Task: estimate the TM result for Ni3PdPt4Pb4 in I4mm, No. 107 (+3% biaxial strain parallel to (100), zero out-of-plane strain).
Answer: theoretical band gap 0.0 eV

Q: What does mBEEF give for IrSiP in Pmn2_1, No. 31 ((010) biaxial strain, ε = +1.5%)?
A: The theoretical E_g^dir is 0.845 eV.

Task: estimate the DFT (PBEsol) result for V3Pt5 in Cmmm, No. 65.
Answer: density of states within about 0.4 eV of the Fermi energy 1.071 states/eV per atom, Voigt–Reuss–Hill shear modulus 133.8 GPa, Hill-averaged Young's modulus 344.4 GPa, highest Γ-point phonon frequency of the simulation cell 281.1 cm^-1, polycrystalline Poisson's ratio ν (Hill average) 0.287 and polycrystalline longitudinal sound velocity 5.197 km/s

Task: estimate the HSE06+D3 result for ZrSnS2Se2 in P-3m1, No. 164.
Answer: theoretical density 4.817 g/cm^3, mean NN distance 2.606 Å, lattice parameter along the a axis 3.724 Å, unit-cell edge length c 24.80 Å and average Zr-site bond length (6 nearest neighbors) 2.622 Å

Q: What does hybrid DFT (HSE06) give for SnCd4Se2Te3 in R3m?
A: The theoretical band gap is 0.0 eV.

Task: estimate the DFT-LDA result for C4H5N3O5 in P-1, No. 2 (remark: doubtful).
Answer: directionally averaged hole effective mass (harmonic mean) 3.555 mₑ

Task: estimate the PET-OMat-S (machine-learned potential) result for W2Fe3Sb in P6_3/mmc, No. 194.
Answer: bulk modulus 209 GPa

Q: What does DFT-LDA give for C14H12F12I2N2 in P-1 (at 4 GPa)?
A: The effective mass of electrons is 1.13 mₑ.